formula	space group	system	theory	remark	result
AlMo3	Pm-3n	P trapped at a vacancy of Al, P next to 12 Mo	r2SCAN+rVV10 on rescaled r2SCAN geometries	not checked against measurements	ZPE-uncorrected E_bind(P_i–vacancy) with attraction taken as positive 8.15 eV; trapping energy of interstitial phosphorus at the vacancy (positive if trapping is favourable, including r2SCAN zero-point energy) 8.19 eV
AlTiN2	I4_1/amd	P trapped at a vacancy of N, P next to 3 Al and 3 Ti	DFT-r2SCAN	not checked against measurements; the small cell strains the interstitial, raising its energy	ZPE-uncorrected E_bind(P_i–vacancy) with attraction taken as positive 6.36 eV; interstitial P–vacancy binding energy including zero-point energy (positive = attractive) 6.36 eV
Mo3Si	Pm-3n	P trapped at a vacancy of Si, P next to 12 Mo	r2SCAN+rVV10 on rescaled r2SCAN geometries	not checked against measurements	ZPE-uncorrected E_bind(P_i–vacancy) with attraction taken as positive 8.77 eV; trapping energy of interstitial phosphorus at the vacancy (positive if trapping is favourable, including r2SCAN zero-point energy) 8.80 eV
titanium trialuminide	I4/mmm	P trapped at a vacancy of Al, the lowest of the inequivalent Al sites, P next to 4 Ti and 8 Al	DFT-r2SCAN	not checked against measurements	ZPE-uncorrected E_bind(P_i–vacancy) with attraction taken as positive 4.45 eV; interstitial P–vacancy binding energy including zero-point energy (positive = attractive) 4.46 eV